Q: What does DFT-r2SCAN give for a (201)-oriented NaSi surface in No. 15 (remark: perhaps lowered by a distortion)?
A: The surface energy per unit area is 0.33 J m-2.

Task: estimate the r2SCAN+rVV10 result for Cd2SiS4 in No. 121.
Answer: formation energy per atom -0.79 eV per atom

Q: What does DFT-r2SCAN give for InPdEr in No. 189?
A: The calculated density is 10.16 g/cm^3, the decomposition energy (negative if stable) is -33 meV per atom and the density of states at the Fermi level is 0.71 per eV per atom.

Task: estimate the DFT-HSE06 result for NaSCN in Pnma.
Answer: theoretical minimum vertical gap between the valence and conduction bands 5.44 eV

Q: What does RPBE give for a (010)-oriented AlCuTeS surface in No. 9?
A: The RPBE-calculated hydrogen adsorption energy ΔE_H* is 0.59 eV.

Task: estimate the r2SCAN, against HSE06's band edges result for a H_i center in rock-salt CdO.
Answer: H⁺ interstitial formation energy at the valence band edge -0.62 eV

Q: What does DFT-r2SCAN give for body-centered cubic Ag3PO4?
A: The theoretical electronic band gap is 0.59 eV.

Q: What does HSEsol give for Cd7Hg16Mg8BaS32 in No. 121?
A: The theoretical band gap with SOC is 1.67 eV, the calculated density is 5.65 g/cm^3 and the decomposition energy (negative if stable) is 38 meV per atom.

Task: estimate the DFT-r2SCAN result for PtNd2O4 in No. 64.
Answer: ε∞ (r2SCAN) 6.40

Q: What does DFT-r2SCAN give for a neutral N vacancy in Zr2PbN in P63/mmc?
A: The net moment change per monovacancy (ΔM_vac) is 0.00 μ_B.

Q: What does a learned potential, harmonic, on a structure that the potential relaxed and DFT didn't give for CaGeN2 in No. 122?
A: The lowest Γ-point optical phonon frequency from a machine-learned potential (negative if imaginary) is 144 1/cm, the highest Γ-point phonon frequency without LO-TO splitting (machine-learning potential) is 802 1/cm, the lowest cell-doubling zone-boundary phonon frequency (MLIP, imaginary modes shown as negative) is -45 1/cm, the most negative phonon frequency (MLIP, 0 if no imaginary modes) is -45 1/cm and the highest phonon frequency from a machine-learned interatomic potential is 869 1/cm.

Q: What does DFT-HSE06 give for TaMgLaSrO6 in No. 7?
A: The theoretical minimum vertical gap between the valence and conduction bands is 5.83 eV.